Calculated properties

We ran PET-OMat-S (machine-learned potential) on the (0001) surface of RhZn2Ga (P63/mmc) (4.0 Å film) and found that its specific surface energy is 1.02 J m-2. When the (10-10) surface of YRh4Ga2Al (R-3m) (5.0 Å film) is calculated with HSE12s (remark: doubtful: it includes the strain energy of another functional's geometry), the specific surface energy is 1.80 J m-2. We ran HSE06 on the (110) NbAu₄ surface (I4/m) (9.0-Å-thick slab) (remark: doubtful: it includes the strain energy of another functional's geometry) and found that its specific surface energy is 1.17 J m-2. When the (001) Au₃In₂Bi₂ surface (C2/m) (11.5-Å-thick slab) is calculated with PBEsol, the specific surface energy is 0.30 J m-2. When the (110) Sc₅CoGa₄ surface (P4/mmm) (6.8-Å-thick slab) is calculated with SevenNet-l3i5 (machine-learned potential), the specific surface energy is 0.98 J m-2. When the (110) Zr₂Ti₂CrN₅ surface (I4mm) (4.4-Å-thick slab) is calculated with PBEsol (remark: not the ground state), the specific surface energy is 1.42 J m-2. We ran HSE06 on the (110) surface of Pd5Cu4 (I4/mmm) (17.0 Å film) (remark: doubtful: it includes the strain energy of another functional's geometry) and found that its specific surface energy is 1.45 J m-2. In experiments on In (I4/mmm), the mean surface energy is 0.63 J/m² (generally measured just below the melting point). When the (001) surface of In (P4132) (4.0 Å film) is calculated with PBEsol, the specific surface energy is 0.52 J m-2. We ran r2SCAN+SOC on the (100) surface of Rh2Ge (Pnma) (10.8 Å film) (remark: doubtful: it includes the strain energy of another functional's geometry) and found that its specific surface energy is 1.89 J m-2. We ran r2SCAN+D4+SOC on the (110) rock-salt barium polonide surface (7.5-Å-thick slab) (remark: doubtful: it includes the strain energy of another functional's geometry) and found that its specific surface energy is 0.60 J m-2. When the (110) Mg₃IrAu₂ surface (P4/mmm) (4.4-Å-thick slab) is calculated with MS0 (remark: doubtful: it includes the strain energy of another functional's geometry), the specific surface energy is 1.21 J m-2. When the (110) Ta₄Ru₅Zn surface (P4/mmm) (8.9-Å-thick slab) is calculated with vdW-DF3-opt1 (remark: doubtful: it includes the strain energy of another functional's geometry), the specific surface energy is 2.38 J m-2. We ran PBEsol on the (112̄0) Ti₆GaC surface (R3̄) (11.6-Å-thick slab) and found that its specific surface energy is 2.17 J m-2. We ran HSE06 on the (110) PbSn₂SSe₂ surface (I4/mmm) (14.8-Å-thick slab) (remark: doubtful: it includes the strain energy of another functional's geometry) and found that its specific surface energy is 0.13 J m-2. We ran HSE06 on the (001) Cs₂PaF₇ surface (C2/c) (7.0-Å-thick slab) and found that its specific surface energy is 0.11 J m-2. When the (0001) surface of BaAu3Bi3 (P63/m) (7.2 Å film) is calculated with r2SCAN (remark: doubtful: it includes the strain energy of another functional's geometry), the specific surface energy is 0.32 J m-2. We ran PET-OMAD-S (machine-learned potential) on the (001) V₅Ru₂ surface (C2/m) (13.1-Å-thick slab) and found that its specific surface energy is 3.01 J m-2. When the (010) La₃Ni₂Ge₂ surface (Immm) (8.6-Å-thick slab) is calculated with PBEsol, the specific surface energy is 1.17 J m-2. We ran HISS on the (010) surface of Zr2PtGe (P21/m) (7.8 Å film) (remark: doubtful: it includes the strain energy of another functional's geometry) and found that its specific surface energy is 1.99 J m-2. We ran HSE06 on the (112̄0) CuBiS₂ surface (R3̄m) (6.3-Å-thick slab) and found that its specific surface energy is 0.40 J m-2. When the (010) surface of Li2BrI (Cm) (6.5 Å film) is calculated with PET-OMat-S+D3(BJ) (machine-learned potential), the specific surface energy is 0.28 J m-2. When the (100) BeHg₃Te₄ surface (I4̄2m) (9.4-Å-thick slab) is calculated with PBEsol, the specific surface energy is 0.45 J m-2. We ran HSE06 on the (001) YNiAl₃ surface (Pnma) (5.3-Å-thick slab) (remark: doubtful: it includes the strain energy of another functional's geometry) and found that its specific surface energy is 1.74 J m-2. When the (100) Ca₂ScCu₉ surface (C2/m) (12.2-Å-thick slab) is calculated with vdW-DF2 (remark: doubtful: it includes the strain energy of another functional's geometry), the specific surface energy is 0.60 J m-2. We ran PBEsol on the (001) V₂Au surface (C2/m) (17.7-Å-thick slab) and found that its specific surface energy is 1.81 J m-2. We ran MACE-MPA-0 (machine-learned potential) on the (100) Zr₃W₃N₄ surface (C2) (7.8-Å-thick slab) and found that its specific surface energy is 1.74 J m-2. We ran r2SCAN on the (110) Au₄Al₃ surface (I4/mmm) (9.8-Å-thick slab) and found that its specific surface energy is 0.68 J m-2. When the (100) MgSbSe₂I surface (C2/m) (19.8-Å-thick slab) is calculated with HSEsol (remark: doubtful: it includes the strain energy of another functional's geometry), the specific surface energy is 0.20 J m-2. When the (100) YMn₂B₂ surface (I4/mmm) (5.1-Å-thick slab) is calculated with LDA (remark: doubtful: it includes the strain energy of another functional's geometry), the specific surface energy is 3.22 J m-2. When the (001) Nb₂VC₂ surface (C2/m) (16.5-Å-thick slab) is calculated with r2SCAN, the specific surface energy is 2.74 J m-2. When the (110) Sr₅MgIn₄ surface (P4/mmm) (11.4-Å-thick slab) is calculated with PET-OMat-S (machine-learned potential), the specific surface energy is 0.38 J m-2. We ran r2SCAN on the (100) YNi₂Sb₂ surface (P4/nmm) (6.5-Å-thick slab) and found that its specific surface energy is 0.85 J m-2.